Calculated properties

When an In atom (with a share of the trapped electrons; neighbours O at 2.15, 2.16, 2.16, 2.27 and 2.52 Å; nearest metal In at 3.09 Å; 1.73 Å from the defect) at an O vacancy (charge 0; the missing O was bonded to 3 In and 1 Zn; nearest metals In at 1.7 Å, In at 2.1 Å, Zn at 2.4 Å, In at 2.7 Å and Zn at 3.1 Å) in amorphous multicomponent oxide with In, Ga and Zn cations in a mole ratio of 4:2:3 is calculated with r²SCAN ΔSCF (remark: not checked against measurements; a learned potential made the glass; it may ionize in a larger cell), the In 3d core-level shift (CLS) from the mean In binding energy in the pristine film is -0.64 eV.
When the [Ru(NO3)(OH)(H2O)4] species in an aqueous medium (octahedral, singlet, ligand bound by 1 O; ligand, in any protonation state: nitrate) is calculated with B3LYP-D4/C-PCM with no outer waters, the Ru–O(ligand) bond length is 2.115 Å, the d(Ru–OH) is 2.059 Å, the shortest bond distance between ruthenium and an aqua ligand is 2.139 Å and the d_max(Ru–OH2) is 2.149 Å.
When wurtzite AlN with Mg on 2.08% of the cation sites and O on 2.08% of the anion sites (stress-free, one quasi-random Al47MgN47O cell) is calculated with HSE06 on r²SCAN+rVV10 geometries (remark: this method missed its lab check), the computed energy gap (counting any defect levels) is 5.46 eV.
When an N dangling bond (backed by two Si) near the interface of Si3N4 on the polar faces of GaN (5.5 Å into the amorphous Si3N4 from interface 1, the Ga face, (0001), of GaN against Si3N4, total charge 0, reaction: N• + H2 → N-H + H) is calculated with HISS (remark: one path at one site in one model; an end point may not be fully relaxed; the path dips below its end; not checked against measurements), the energy change of the reaction (products minus reactants) is -1.06 eV.
When CH3C(C)C(CH2)CH2 adsorbed on Al-terminated RuAl(100) is calculated with rev-vdW-DF2, the net charge of the adsorbed species by Bader analysis is -2.17 e, the adsorption-induced work function shift Δφ for a surface area of 1.07 nm² per adsorbate is -0.21 eV and the wavenumber of the stiffest harmonic adsorbate mode is 3072 1/cm.
We ran r²SCAN-D4/SMD//B3LYP-D4 with no outer waters and a literature proton hydration energy on the formation of [Hf(C2O4)(OH)3(H2O)]⁻ from aqueous [Hf(C2O4)(OH)2(H2O)3] with release of H2O and H⁺ (ligand, in any protonation state: oxalate) (remark: the same calculation in ωB97M-V/SMD missed its lab check; the method's mean absolute error on like measurements is 4.0 log units) and found that its acid ionization constant (pK_a) at 25 °C is 2.6.
We ran rev-vdW-DF2//r²SCAN+rVV10 on CH4 adsorbed on amorphous HfO2 with 6.7 F per nm² (coverage 0.84 per nm², intact) (remark: not checked against measurements; one small patch, and a learned potential made the glass; the surface is metastable, as it has a lower form) and found that its adsorption energy (negative if bound) is -0.23 eV.
We ran a collision-limit estimate on ωB97M(2)//PBE0-D3(BJ) on the gas-phase reaction SnH2(NMe2)2 → SnH(NMe2)2 + H (remark: not checked against measurements) and found that its upper-bound log10 k(p→∞) at 200 °C, with k in s⁻¹ is -15.6, its upper-bound log10 k(p→∞) at 300 °C, with k in s⁻¹ is -9.9 and its upper-bound log10 k(p→∞) at 400 °C, with k in s⁻¹ is -5.9.
When the gas-phase protolysis Ru(CH3)Cp(CO)2 + HI → RuCpI(CO)2 + CH4 is calculated with PW6B95-D3(BJ)//ωB97X-D3(BJ) (remark: the same calculation in ωB97M-V missed its lab check on activation energies), the H(TS) − H(separated reactants) at 298 K on the singlet (S = 0) surface is 65.1 kJ mol⁻¹.
When an O atom (bonded to 3 Zn; 3.23 Å from the defect) at interstitial H (charge -1; as H on metal; nearest metals Ga at 1.6 Å, Zn at 1.9 Å, Zn at 2.6 Å, Ga at 2.7 Å and Ga at 3.1 Å) in amorphous multicomponent oxide with In, Ga and Zn cations in a mole ratio of 1:3:6 is calculated with DFT (r2SCAN) (remark: such values missed their lab check; a learned potential made the glass; usually not the lowest form at this charge), the oxygen-17 quadrupolar coupling C_Q is 4.75 MHz and the asymmetry parameter η of the electric field gradient tensor is 0.46.
We ran r²SCAN with HSE06 band edges on a Rh-on-Sn substitution (Rh(Sn)) in rutile tin(IV) oxide (in the growth that favours it most, with chemical potentials relative to the elements of -0.32 eV for Rh and -3.05 eV for Sn) (remark: not checked against measurements) and found that its defect formation energy of the +1 charge state for EF at the valence band edge is -0.75 eV, its defect formation energy of the 0 charge state for EF at the valence band edge is 0.68 eV, its defect formation energy of the -1 charge state for EF at the valence band edge is 3.23 eV and its formation energy with the Fermi level at midgap is 0.68 eV.
When the gas-phase reaction SiCl4(OH2) → SiCl4 + H2O is calculated with CCSD(T)//PBE0-D3(BJ) (remark: not checked against measurements; a ligand is only loosely held), the BDE at 298 K is 2.1 kJ mol⁻¹.